Computed values

formula; symmetry; system; theory; remark; result; observed
cubic SnAgPd2; No. 225; (110)-oriented surface, film 4.5 angstroms in thickness; r²SCAN+SOC; -; density of states within about 0.2 eV of the Fermi level 0.404 states/eV per atom; -
triclinic Bi2Sb4Se4Te5; No. 1; neutral V_Te center (site 2 of 5), 30-atom supercell, referenced to the pure elements; r²SCAN+D3(BJ)-ATM; doubtful: it includes the strain energy of another functional's geometry; formation energy 1.7 eV; -
triclinic ordered Sn0.375Ge0.625Se0.125Te0.875; No. 1; S_Te center (site 2 of 7), sublattice concentration 1/14; HSE06; doubtful: it includes the strain energy of another functional's geometry; substitution energy 0.0 eV; -
trigonal Sc3GeS2; No. 164; Ta_Sc center (next to 6 S), 3.7% Ta doping; HSE06; -; density of states within about 0.4 eV of the Fermi level 0.283 states/eV per atom; -
TiVAl2; P4/mmm; Nb substituting for Ti, 1 in 9; r²SCAN+D3(BJ)-ATM; -; density of states within about 0.4 eV of the Fermi level 0.673 states/eV per atom; -
tetragonal Ga2AgAu5; No. 140; neutral V_Au center (6-fold site), 32-site supercell; r2SCAN; -; density of states within about 0.4 eV of the Fermi level 0.266 states/eV per atom; -
hexagonal AlPtTh; No. 189; (10-10)-oriented surface, film 6.2 angstroms in thickness; r2SCAN; -; "mean distance to the nearest neighbour 2.733 Å; distance between the film's outermost nuclei 5.055 Å; shortest distance between two atoms 2.589 Å"; -
tetragonal Nb2Ti2CN3; No. 99; (110)-oriented surface, film 6.5 angstroms in thickness; PBEsol+DMFT; -; "largest lasting moment of a d shell in the paramagnet 0.122 μB; largest instantaneous moment of a d shell 1.643 μB; mass enhancement of the quasiparticles 1.128"; -
hexagonal AuLaSi; No. 194; neutral La_i center, 24-site supercell; PBEsol; -; density of states within about 0.4 eV of the Fermi level 0.508 states/eV per atom; -
hexagonal GaInO3; No. 194; B_Ga center, sublattice concentration 1/6; GW (G0W0@r²SCAN); doubtful; computed widest gap near the Fermi level 2.680 eV; undoped GaInO3 (β-Ga2O3 type, C2/m): band gap = 3.3 eV (approximate)
monoclinic Ru6Mn3Cr2Nb; No. 12; -; BEEF-vdW; doubtful: it includes the strain energy of another functional's geometry; energy of mixing from NbMnRu2 and CrMnRu2 in the P4/mmm structure 6.800 meV/atom; -
monoclinic SnZrS3Se; No. 8; Br_S center (site 4 of 6), 8.33% Br doping; r2SCAN; -; density of states within about 0.4 eV of the Fermi level 0.127 states/eV per atom; -
cubic SnAuLaCa; No. 216; Pb_Sn center, sublattice concentration 1/8; LDA; doubtful: it includes the strain energy of another functional's geometry; substitution energy 0.3 eV; -
rhombohedral Au6MgBa2Si; No. 166; -; PBEsol; -; "shear modulus (Hill average) 20.61 GPa; Young's modulus (Hill average) 56.32 GPa; elastic constant C11 115.0 GPa; elastic constant C12 54.33 GPa; elastic constant C13 54.00 GPa; elastic constant C33 84.38 GPa"; -
tetragonal RuMnLaP2; No. 119; (100)-oriented surface, film 4.0 angstroms in thickness; PBEsol+DMFT; -; "largest lasting moment of a d shell in the paramagnet 2.420 μB; largest instantaneous moment of a d shell 2.842 μB"; -
tetragonal PtTi2ScN; No. 140; -; PBEsol; -; density of states within about 0.4 eV of the Fermi level 0.593 states/eV per atom; -
tetragonal Ga3Co4Ta; No. 139; (100)-oriented surface, film 4.1 angstroms in thickness; r²SCAN+rVV10; -; surface energy 2.2 J/m2; -
orthorhombic dititanium carbide (Ti2C); No. 62; (100)-oriented surface, film 19.8 angstroms in thickness; r²SCAN+D3(BJ)-ATM; -; density of states within about 0.2 eV of the Fermi level 0.713 states/eV per atom; -
monoclinic Sn3Ge2Si; No. 8; (010)-oriented surface, 8.6 Å slab, dangling bonds saturated with H; PET-OMAD-S (machine-learned potential); -; surface energy relative to the bulk and H2 molecules 0.377 J/m²; -
tetragonal HfCs2BrI5; No. 107; neutral H_i center, 36-site supercell; HSE06; doubtful: the k-mesh, or the interpolation on it, may be too coarse; "computed widest gap near the Fermi level 2.526 eV; largest spin moment on one atom 0.335 μB"; -
rhombohedral InB4N4P; No. 160; neutral V_B center (site 1 of 4), 40-atom supercell, referenced to the pure elements; HSE06; doubtful: it includes the strain energy of another functional's geometry; formation energy 1.8 eV; -
tetragonal PdV4S8; No. 119; neutral O_i center, 26-site supercell; PBEsol+DMFT; -; "largest lasting moment of a d shell in the paramagnet 0.888 μB; largest instantaneous moment of a d shell 2.007 μB"; -
hexagonal Bi2TiZr6; No. 189; -; AM05; -; density of states within about 0.4 eV of the Fermi level 0.831 states/eV per atom; -
Pt3B2; R-3c; -; HSE06; doubtful: it includes the strain energy of another functional's geometry; formation energy -0.3 eV/atom; -
rhombohedral RbBS2; No. 167; (11-20)-oriented surface, film 7.9 angstroms in thickness; HSE06; -; computed smallest direct gap 3.718 eV; -
orthorhombic NiBaGe; No. 64; -; r²SCAN+rVV10; -; formation energy -0.5 eV/atom; -
tetragonal CuPdBaSb2; No. 129; -; PBEsol+DMFT; -; "largest lasting moment of a d shell in the paramagnet 0.009 μB; largest instantaneous moment of a d shell 0.674 μB; mass enhancement of the quasiparticles 1.007"; -
tetragonal KCsS; No. 129; neutral V_Cs center, 24-site supercell; RS-DDH; doubtful: the run may have ended in a false, metastable or unconverged electronic or spin state; computed gap between filled and empty levels 0.000 eV; -
rhombohedral Sc8C3Se3O; No. 166; N_C center, sublattice concentration 1/6; LDA; doubtful: it includes the strain energy of another functional's geometry; substitution energy -3.0 eV; -
hexagonal Ir3Ti4; No. 176; -; HSE12s; -; density of states within about 0.4 eV of the Fermi level 0.464 states/eV per atom; -
monoclinic Bi2In2Cu; No. 15; Mg_In center, sublattice concentration 1/12; SOGGA; doubtful: it includes the strain energy of another functional's geometry; substitution energy -0.2 eV; -
MoRu4Co; P-6m2; -; r²SCAN+rVV10; -; magnetic moment 0.3 μB/atom; -